When Mo(CO)6 adsorbed on amorphous SiO₂ with 4.1 OH/nm² (1.45 nm² surface unit cell) is calculated with r2SCAN+rVV10 (remark: one patch of a glass that a learned potential made; the slab has a lower form), the closest O···H contact, O of the molecule to H of the surface is 1.90 Å and the net Bader charge of the adsorbed molecule is 0.00 e.
We ran r2SCAN+rVV10 on MoO2Cl2 adsorbed on a full inhibitor layer of (dimethylamino)trimethylsilane (bound by SiMe3(NMe2) + H* → SiC3H9* + C2H7N; 2.5 per nm²), less one molecule per cell, on amorphous Si₂N₂O surface model with NH₂, OH and NH groups at respective areal densities of 1.7, 3.4 and 3.4 nm⁻² (1.18 nm² surface unit cell) (remark: one patch of a glass that a learned potential made; the slab has a lower form) and found that its closest O···H contact, O of the molecule to H of the surface is 2.12 Å, its closest Mo···O contact, Mo of the molecule to O of the surface is 2.48 Å, its closest Mo···N contact, Mo of the molecule to N of the surface is 2.28 Å, its z-position of the precursor Mo relative to the top heavy atom of the undisturbed layer is -2.1 Å and its net Bader charge of the adsorbed molecule is -0.26 e.
When Mo(CO)6 adsorbed on a full inhibitor layer of butanal (bound by butanal → C4H8O*; 0.9 per nm²) on a-Si₃N₄ slab terminated by NH₂ (4.3 nm⁻²) and NH (4.3 nm⁻²) (1.16 nm² surface unit cell) is calculated with r2SCAN+rVV10 (remark: one patch of a glass that a learned potential made; the slab has a lower form), the closest O···H contact, O of the molecule to H of the surface is 2.31 Å, the z-position of the precursor Mo relative to the top heavy atom of the undisturbed layer is -1.5 Å and the net Bader charge of the adsorbed molecule is -0.03 e.
We ran r2SCAN+rVV10 on MoO2Cl2 adsorbed on a full inhibitor layer of CF3C2H4SH (bound by CF3C2H4SH + OH* → C3H4SF3* + H2O; 2.7 per nm²) on amorphous Al₂O₃ with 7.2 OH/nm² (1.11 nm² surface unit cell) (remark: one patch of a glass that a learned potential made; the slab has a lower form) and found that its closest O···H contact, O of the molecule to H of the surface is 1.91 Å, its closest Cl···H contact, Cl of the molecule to H of the surface is 2.18 Å, its nearest-neighbor distance from the molecule's Mo to inhibitor S is 2.46 Å, its z-position of the precursor Mo relative to the top heavy atom of the undisturbed layer is -2.9 Å and its net Bader charge of the adsorbed molecule is -0.36 e.
When H2O adsorbed on a full inhibitor layer of butylphosphonic acid (bound by BuPO3H2 + OH* → PC4H10O3* + H2O; 4.7 per nm²) on amorphous Ta₂O₅ with 4.7 OH/nm² (1.27 nm² surface unit cell) is calculated with r2SCAN+rVV10 (remark: one patch of a glass that a learned potential made; the reference surface relaxed to a lower form; the slab has a lower form), the closest O···H contact, O of the molecule to H of the surface is 1.59 Å, the closest H···O contact, H of the molecule to O of the surface is 1.81 Å and the net Bader charge of the adsorbed molecule is 0.02 e.
We ran r2SCAN+rVV10 on acetic acid adsorbed on a-WO₃ with 4.1 OH/nm² (W native oxide model) (1.46 nm² surface unit cell) (remark: one patch of a glass that a learned potential made) and found that its closest O···H contact, O of the molecule to H of the surface is 1.64 Å, its closest H···O contact, H of the molecule to O of the surface is 1.75 Å and its net Bader charge of the adsorbed molecule is 0.05 e.
We ran r2SCAN+rVV10 on butylphosphonic acid adsorbed on model native oxide of Mo: a-MoO₃, 4.1 OH nm⁻² (1.46 nm² surface unit cell) (remark: one patch of a glass that a learned potential made) and found that its closest O···H contact, O of the molecule to H of the surface is 1.52 Å, its closest H···O contact, H of the molecule to O of the surface is 1.87 Å and its net Bader charge of the adsorbed molecule is 0.09 e.
When bis(acetylacetonato)dioxomolybdenum adsorbed on AlN(0001) fully covered by NH₂ and NH₃ in a 3:1 ratio, one per top Al site (1.00 nm² surface unit cell) is calculated with r2SCAN+rVV10 (remark: crowded by its periodic images; the polar slab has an unscreened field), the closest O···H contact, O of the molecule to H of the surface is 2.17 Å and the net Bader charge of the adsorbed molecule is -0.02 e.
We ran r2SCAN+rVV10 on tricarbonyl(trimethylenemethane)ruthenium adsorbed on a full inhibitor layer of bis(dimethylamino)dimethylsilane (bound by SiMe2(NMe2)2 + H* → SiC4H12N* + C2H7N; 1.9 per nm²), less one molecule per cell, on disordered RuO₂ layer on Ru(0001), with 3.8 OH per nm² (a model of ruthenium's native oxide) (1.57 nm² surface unit cell) (remark: one patch of a glass that a learned potential made) and found that its closest O···H contact, O of the molecule to H of the surface is 2.22 Å, its z-position of the precursor Ru relative to the top heavy atom of the undisturbed layer is 0.7 Å and its net Bader charge of the adsorbed molecule is -0.01 e.
When tricarbonyl(trimethylenemethane)ruthenium adsorbed on a full inhibitor layer of (dimethylamino)trimethylsilane (bound by SiMe3(NMe2) + H* → SiC3H9* + C2H7N; 3.4 per nm²), less one molecule per cell, on amorphous InGaZnO₄ with 6.9 OH/nm² (1.16 nm² surface unit cell) is calculated with r2SCAN+rVV10 (remark: one patch of a glass that a learned potential made; the slab has a lower form), the closest O···H contact, O of the molecule to H of the surface is 2.30 Å, the z-position of the precursor Ru relative to the top heavy atom of the undisturbed layer is 1.6 Å and the net Bader charge of the adsorbed molecule is -0.02 e.
We ran r2SCAN+rVV10 on MoO2Cl2 adsorbed on a full inhibitor layer of bis(dimethylamino)dimethylsilane (bound by SiMe2(NMe2)2 + H* → SiC4H12N* + C2H7N; 2.0 per nm²), less one molecule per cell, on amorphous TiO₂ with 4.1 OH/nm² (1.46 nm² surface unit cell) (remark: one patch of a glass that a learned potential made) and found that its closest O···H contact, O of the molecule to H of the surface is 1.89 Å, its closest Cl···Ti contact, Cl of the molecule to Ti of the surface is 2.57 Å, its closest Mo···O contact, Mo of the molecule to O of the surface is 2.02 Å, its z-position of the precursor Mo relative to the top heavy atom of the undisturbed layer is -0.9 Å and its net Bader charge of the adsorbed molecule is -0.12 e.
We ran r2SCAN+rVV10 on MoO2Cl2 adsorbed on a full inhibitor layer of (dimethylamino)trimethylsilane (bound by SiMe3(NMe2) + H* → SiC3H9* + C2H7N; 2.5 per nm²) on amorphous HfO₂ with 6.7 OH/nm² (1.19 nm² surface unit cell) (remark: one patch of a glass that a learned potential made) and found that its closest O···H contact, O of the molecule to H of the surface is 1.75 Å, its closest Mo···O contact, Mo of the molecule to O of the surface is 2.07 Å, its z-position of the precursor Mo relative to the top heavy atom of the undisturbed layer is -3.2 Å and its net Bader charge of the adsorbed molecule is -0.25 e.
We ran r2SCAN+rVV10 on Mo(CO)6 adsorbed on (0001)-oriented 4H-SiC whose topmost Si atoms each carry one OH (0.98 nm² surface unit cell) (remark: on the hexagonally stacked one of this polytype's two terraces) and found that its closest O···H contact, O of the molecule to H of the surface is 2.36 Å and its net Bader charge of the adsorbed molecule is 0.00 e.